DFT results

CaTiO3 (space group Pm-3m, #221), on the lattice of SrTiO3 by PBE0 => calculated E_g^dir 4.555 eV; vs experimental value: unstrained CaTiO3 (orthorhombic perovskite, Pnma): smallest direct gap = 3.5 eV (Gamma-Gamma, approximate)
LaLuAl2O6 (space group P4/mmm, #123) by SevenNet-l3i5+D3(BJ) (machine-learned potential) => polycrystalline shear modulus in the Voigt-Reuss-Hill approximation 115.8 GPa, Young's modulus (Voigt–Reuss–Hill average) 292.7 GPa, C11 327.4 GPa, C12 157.3 GPa, C13 138.4 GPa, C33 335.0 GPa
HfPtS2Se2 (space group Pm) by GW (G0W0 from PBE) => calculated E_g^dir 1.397 eV
W3MoS4Se4 (space group Pmm2, #25), -2% biaxial strain in the (010) plane by PET-OMat-S+D3(BJ) (machine-learned potential) => mean atomic volume 18.1 Å³ per atom